Calculated properties

crystal & space group & system & method & remark & activation energy of diffusion at a fixed vacancy concentration [eV] \\
\hline
niobium carbide & Fm$\bar{3}$m & gallium diffusion via vacancies, replacing carbon, with a carbon-site vacancy as its partner & optB86b-vdW on r2SCAN geometries & the same calculation in r2SCAN missed its lab check & 2.86 \\
Ni2Al3 & P-3m1 & Na migration by the vacancy mechanism, on Ni's site, paired with a vacancy of Ni & RPBE on r2SCAN geometries & the same calculation in r2SCAN missed its lab check; an upper bound & 1.09 \\
ZrC & Fm-3m & Pd migration by the vacancy mechanism, on Zr's site, paired with a vacancy of Zr & PBEsol on r2SCAN geometries & the same calculation in r2SCAN missed its lab check; a lower path may be missing & 1.88 \\
iridium monosilicide & Pnma & copper diffusion via vacancies, at a Si lattice site with a paired Si vacancy, cell axes ordered b < a < c & RPBE on r2SCAN geometries & the same calculation in r2SCAN missed its lab check & 0.39 \\
zirconium nitride & Fm$\bar{3}$m & bismuth diffusion via vacancies, replacing nitrogen, with a nitrogen-site vacancy as its partner & PBEsol on r2SCAN geometries & the same calculation in r2SCAN missed its lab check & 2.91 \\
diniobium nitride & P$\bar{3}$1m & germanium diffusion via vacancies, replacing niobium, with a niobium-site vacancy as its partner & PBEsol on r2SCAN geometries & the same calculation in r2SCAN missed its lab check & 2.52 \\
OsAl & Pm$\bar{3}$m & gold diffusion via vacancies, replacing osmium, with an osmium-site vacancy as its partner & PBEsol on r2SCAN geometries & the same calculation in r2SCAN missed its lab check; an upper bound & 2.99 \\
hafnium carbide & Fm$\bar{3}$m & chromium diffusion via vacancies, replacing hafnium, with a hafnium-site vacancy as its partner & RPBE on r2SCAN geometries & the same calculation in r2SCAN missed its lab check; a lower path may be missing & 3.76 \\
HfN & Fm-3m & Sn migration by the vacancy mechanism, on N's site, paired with a vacancy of N & r2SCAN meta-GGA & this method missed its lab check & 2.74 \\
MoP & P-6m2 & Rh migration by the vacancy mechanism, on Mo's site, paired with a vacancy of Mo & RPBE on r2SCAN geometries & the same calculation in r2SCAN missed its lab check & 3.43 \\
molybdenum monocarbide & P$\bar{6}$m2 & calcium diffusion via vacancies, replacing molybdenum, with a molybdenum-site vacancy as its partner & PBEsol on r2SCAN geometries & the same calculation in r2SCAN missed its lab check & 2.47 \\
dimolybdenum carbide & Pbcn & lithium diffusion via vacancies, substituting for Mo, with an Mo vacancy partner, cell setting a < c < b & optB86b-vdW on r2SCAN geometries & the same calculation in r2SCAN missed its lab check & 2.59 \\
trinickel silicide & Pm$\bar{3}$m & potassium diffusion via vacancies, replacing nickel, with a nickel-site vacancy as its partner & PBEsol on r2SCAN geometries & the same calculation in r2SCAN missed its lab check & 0.51 \\
titanium silicon carbide & P6$_{3}$/mmc & chromium diffusion via vacancies, replacing silicon, with a silicon-site vacancy as its partner & r2SCAN meta-GGA & this method missed its lab check & 0.83 \\
ScAl & Pm-3m & Re migration by the vacancy mechanism, starting from Re on Sc's site and a vacancy of Sc, whose lowest pair has Re moved to Al's site & optB86b-vdW on r2SCAN geometries & the same calculation in r2SCAN missed its lab check & 1.19 \\
Ti2AlC & P63/mmc & Bi migration by the vacancy mechanism, on Al's site, paired with a vacancy of Al & RPBE on r2SCAN geometries & the same calculation in r2SCAN missed its lab check & 0.58 \\
Nb$_{4}$N$_{3}$ & I4/mmm & silver diffusion via vacancies, replacing niobium, with a niobium-site vacancy as its partner & r2SCAN meta-GGA & this method missed its lab check & 3.33 \\
zirconium diboride & P6/mmm & platinum diffusion via vacancies, replacing zirconium, with a zirconium-site vacancy as its partner & r2SCAN meta-GGA & this method missed its lab check; may not be converged with the cell's size; an upper bound & 4.00 \\
Ru$_{2}$Al$_{3}$ & I4/mmm & titanium diffusion via vacancies, replacing aluminum, with an aluminum-site vacancy as its partner & optB86b-vdW on r2SCAN geometries & the same calculation in r2SCAN missed its lab check; a lower, disordered structure isn't counted; an upper bound & 0.91 \\
tantalum nitride & P$\bar{6}$2m & zinc diffusion via vacancies, replacing tantalum, with a tantalum-site vacancy as its partner & r2SCAN meta-GGA & this method missed its lab check; may not be converged with the cell's size & 4.07 \\
titanium monosilicide & Pnma & platinum diffusion via vacancies, replacing silicon, paired with a silicon vacancy, with b < c < a & optB86b-vdW on r2SCAN geometries & the same calculation in r2SCAN missed its lab check; an upper bound & 2.71 \\
niobium nitride & P$\bar{6}$m2 & bismuth diffusion via vacancies, replacing nitrogen, with a nitrogen-site vacancy as its partner & optB86b-vdW on r2SCAN geometries & the same calculation in r2SCAN missed its lab check; an upper bound & 3.29 \\
Mo3Al & Pm-3n & Nb migration by the vacancy mechanism, on Mo's site, paired with a vacancy of Mo & PBEsol on r2SCAN geometries & the same calculation in r2SCAN missed its lab check; an upper bound & 3.45 \\
Ni2Si & Pnma & Co migration by the vacancy mechanism, on Ni's site, paired with a vacancy of Ni, axes b < a < c & r2SCAN meta-GGA & this method missed its lab check & 1.26 \\
titanium diboride & P6/mmm & osmium diffusion via vacancies, replacing titanium, with a titanium-site vacancy as its partner & optB86b-vdW on r2SCAN geometries & the same calculation in r2SCAN missed its lab check; may not be converged with the cell's size & 4.93 \\
tungsten carbide & P$\bar{6}$m2 & beryllium diffusion via vacancies, replacing carbon, with a carbon-site vacancy as its partner & RPBE on r2SCAN geometries & the same calculation in r2SCAN missed its lab check & 2.59 \\
tantalum diboride & P6/mmm & germanium diffusion via vacancies, replacing tantalum, with a tantalum-site vacancy as its partner & RPBE on r2SCAN geometries & the same calculation in r2SCAN missed its lab check & 4.41 \\
tungsten disilicide & I4/mmm & iridium diffusion via vacancies, replacing tungsten, with a tungsten-site vacancy as its partner & PBEsol on r2SCAN geometries & the same calculation in r2SCAN missed its lab check; may not be converged with the cell's size; an upper bound & 6.34 \\
TiSi2 & Cmcm & Li migration by the vacancy mechanism, on Si's site, paired with a vacancy of Si, axes a < c < b & PBEsol on r2SCAN geometries & the same calculation in r2SCAN missed its lab check & 0.81 \\
titanium trialuminide & I4/mmm & rhodium diffusion via vacancies, starting from Rh_Al + V_Al, lowest-energy pair with Rh moved to the Ti site & PBEsol on r2SCAN geometries & the same calculation in r2SCAN missed its lab check & 0.83 \\
Ti$_{2}$CN & I4$_{1}$/amd & sodium diffusion via vacancies, ordered-alloy cell, substitutional defect at Ti as a complex with a Ti monovacancy & RPBE on r2SCAN geometries & the same calculation in r2SCAN missed its lab check & 3.96 \\
platinum dialuminide & Fm$\bar{3}$m & antimony diffusion via vacancies, replacing aluminum, with an aluminum-site vacancy as its partner & optB86b-vdW on r2SCAN geometries & the same calculation in r2SCAN missed its lab check & 0.85 \\